| crystal | symmetry | system | theory | remark | result |
|---|---|---|---|---|---|
| orthorhombic Ir2RuW | Pmm2 | uniaxial strain ∥ [001]: +1% | PBEsol | - | longest distance from Ir to its first shell of neighbours 2.830 Å; mean transverse strain -0.230 % |
| orthorhombic Al8Cu3Ir | C222 | +3% equibiaxial strain in (001) | r2SCAN | - | longest distance from Ir to its first shell of neighbours 2.616 Å; strain normal to the (001) plane -2.984 % |
| orthorhombic CoIrRuW | Pmmm | uniaxial strain ∥ [100]: +0.75% | PBEsol | - | longest distance from Ir to its first shell of neighbours 2.668 Å; mean transverse strain -0.247 % |
| monoclinic PtIrSi2 | P21/m | +1.5% equibiaxial strain in (100) | PBEsol | - | longest distance from Ir to its first shell of neighbours 3.051 Å; strain normal to the (100) plane -0.835 % |
| orthorhombic SnIrO4 | Cmmm | - | PBE | - | longest distance from Ir to its first shell of neighbours 2.021 Å |
| RuIr4Co3 | P2 | +6.75% shear strain between [001] and [010] | PBEsol | doubtful | longest distance from Ir to its first shell of neighbours 2.744 Å |
| monoclinic IrRu2HfO8 | C2/m | uniaxial strain ∥ [100]: +1.2% | PBE | - | longest distance from Ir to its first shell of neighbours 2.039 Å; mean transverse strain -0.479 % |
| Ir3Pt | Cmmm | +2.4% uniaxial strain along [100] | PBE | - | longest distance from Ir to its first shell of neighbours 2.814 Å; mean transverse strain -0.652 % |